DFT results

## monoclinic Na2Ni2S3O12 [C2/c]
r2SCAN+U results
maximum on-site magnetic moment: 1.74 Bohr magnetons
magnetization: 0.00 T
energy gain of the FM state over the most stable alternative spin configuration: -7 meV per magnetic atom

## monoclinic NiLaKN2 [P2/m]
r2SCAN results
remark: the magnetic order is undecided
maximum on-site magnetic moment: 0.44 Bohr magnetons
magnetization: 0.01 T
absolute spin polarisation at the Fermi level: 32 %
energy gain of the FM state over the most stable alternative spin configuration: 5 meV per magnetic atom

## V2AuGe [P-1]
r2SCAN results
maximum on-site magnetic moment: 1.54 Bohr magnetons
magnetization: 0.00 T
absolute spin polarisation at the Fermi level: 3 %

## orthorhombic VTaGe2 [Cmmm]
r2SCAN results
remark: the magnetic order is undecided
maximum on-site magnetic moment: 0.52 Bohr magnetons
magnetization: 0.00 T
absolute spin polarisation at the Fermi level: 0.00 %
energy gain of the FM state over the most stable alternative spin configuration: -4 meV per magnetic atom

## Pt2Ru3O7 [Cmc21]
r2SCAN results
maximum on-site magnetic moment: 0.78 Bohr magnetons
magnetization: 0.00 T
absolute spin polarisation at the Fermi level: 0.00 %
energy gain of the FM state over the most stable alternative spin configuration: -12 meV per magnetic atom

## monoclinic Zn6Mn4Mg2K3P9 [C2/m]
r2SCAN results
maximum on-site magnetic moment: 3.94 Bohr magnetons
magnetization: 0.00 T
energy gain of the FM state over the most stable alternative spin configuration: -181 meV per magnetic atom

## tetragonal VHfMg2 [P4/nmm]
r2SCAN results
maximum on-site magnetic moment: 1.33 Bohr magnetons
magnetization: 0.00 T
absolute spin polarisation at the Fermi level: 0.00 %
energy gain of the FM state over the most stable alternative spin configuration: -30 meV per magnetic atom

## Fe7Co3Al10 [P2/m]
PBEsol results
remark: the magnetic order is undecided
maximum on-site magnetic moment: 0.68 Bohr magnetons
magnetization: 0.21 T
absolute spin polarisation at the Fermi level: 69 %
energy gain of the FM state over the most stable alternative spin configuration: 3 meV per magnetic atom

## V2AlAs3 [Amm2]
r2SCAN+rVV10 results
maximum on-site magnetic moment: 1.85 Bohr magnetons
magnetization: 0.00 T
absolute spin polarisation at the Fermi level: 0.00 %
energy gain of the FM state over the most stable alternative spin configuration: -76.2 meV per magnetic atom

## rhombohedral MoCuO3 [R-3c]
r2SCAN+U results
maximum on-site magnetic moment: 0.85 Bohr magnetons
magnetization: 0.22 T
absolute spin polarisation at the Fermi level: 100 %
energy gain of the FM state over the most stable alternative spin configuration: 12 meV per magnetic atom

## perovskite IrSrO3 [Pnma]
r2SCAN results
maximum on-site magnetic moment: 0.46 Bohr magnetons
magnetization: 0.19 T
absolute spin polarisation at the Fermi level: 87 %
energy gain of the FM state over the most stable alternative spin configuration: 18 meV per magnetic atom

## orthorhombic FeTi4C3 [Pmma]
r2SCAN results
remark: the magnetic order is undecided
maximum on-site magnetic moment: 2.76 Bohr magnetons
magnetization: 0.18 T
absolute spin polarisation at the Fermi level: 11 %

## monoclinic FeCaO2 [P2_1/m]
r2SCAN+U results
maximum on-site magnetic moment: 3.38 Bohr magnetons
magnetization: 0.00 T
energy gain of the FM state over the most stable alternative spin configuration: -16 meV per magnetic atom

## monoclinic FeY4As4O [Pc]
r2SCAN+rVV10 results
maximum on-site magnetic moment: 3.12 Bohr magnetons
magnetization: 0.00 T
absolute spin polarisation at the Fermi level: 0.00 %
energy gain of the FM state over the most stable alternative spin configuration: -135 meV per magnetic atom

## monoclinic TiCu2O4 [C2/c]
r2SCAN results
maximum on-site magnetic moment: 0.65 Bohr magnetons
magnetization: 0.00 T
energy gain of the FM state over the most stable alternative spin configuration: -3 meV per magnetic atom

## orthorhombic VMnAgSe4 [Imma]
r2SCAN+U results
maximum on-site magnetic moment: 4.03 Bohr magnetons
magnetization: 0.37 T
absolute spin polarisation at the Fermi level: 75 %
energy gain of the FM state over the most stable alternative spin configuration: 52 meV per magnetic atom